## MgAg₂SnS₄ in I4̄
vdW-DF3-opt2 results
E_f: -0.64 eV atom⁻¹

## Ti3Zr in P-6m2
RPA@r²SCAN results
remark: doubtful: it includes the strain energy of another functional's geometry
E_f: 0.06 eV atom⁻¹

## Pt2PdGa in Fmmm
HSE06 results
remark: doubtful: it includes the strain energy of another functional's geometry
E_f: -0.61 eV atom⁻¹

## CoPtNiAl₃ in P4mm
MACE-MPA-0 (machine-learned potential) results
E_f: -0.73 eV atom⁻¹

## Zn₂NiCu in P4/mmm
HSE06 results
remark: doubtful: it includes the strain energy of another functional's geometry
E_f: -0.17 eV atom⁻¹

## Cd₃HgS₂Se₂ in P3m1
PBEsol results
E_f: -0.50 eV atom⁻¹

## Cu2InGaO4 in P-6m2
r²SCAN+D3(BJ) results
E_f: -1.37 eV atom⁻¹

## Al₄SnSiS₂ in I4̄
rSCAN results
remark: doubtful: it includes the strain energy of another functional's geometry
E_f: -0.41 eV atom⁻¹